Calculated properties

TASK gives interstitial O near the a-HfO₂/a-Al₂O₃ interface (in amorphous HfO₂, 5.8 Å away from interface 1, relaxed coordination 3 × Hf + 1 × O in charge state +2 and 4 × Hf in charge state -2) (remark: one site in one model; shallow levels aren't counted; includes a wider rearrangement of the stack; the defect moves or rebonds away from this site; its depth differs with its charge) a stable charge state q at EF = EV (amorphous HfO₂) of 2 e and a thermodynamically stable charge state for EF at the a-HfO₂ CBM of -2 e.